{"compound": "Hg₄TaCl₆", "space_group": "P3̄1m, trigonal", "method": "r2SCAN+rVV10, from the optical spectrum", "plasma energy of the free electrons [eV]": 4.86}